When ordered Hf₀.₅Zr₂.₅Si₂ (space group P4/m) is calculated with the Boltzmann equation for a metal (r²SCAN, scaled by Ziman's formula, with PBEsol's spin-orbit correction), the phonon contribution to the electrical resistivity at 77 K (Ziman formula) is 4.94 uOhm cm.
We ran the Boltzmann equation for a metal (r²SCAN, scaled by Ziman's formula, with PBEsol's spin-orbit correction) on Hf₃NiN (space group Cmcm) and found that its phonon contribution to the electrical resistivity at 77 K (Ziman formula) is 5.35 uOhm cm.
When ScHf5 (space group P-62m) is calculated with the Boltzmann equation for a metal (r²SCAN, scaled by Ziman's formula, with PBEsol's spin-orbit correction), the phonon contribution to the electrical resistivity at 77 K (Ziman formula) is 7.29 uOhm cm.
When Sc3In2Te6 (space group C2/m) is calculated with the Boltzmann equation for a metal (r²SCAN, scaled by Ziman's formula, with PBEsol's spin-orbit correction), the phonon contribution to the electrical resistivity at 77 K (Ziman formula) is 20.16 uOhm cm.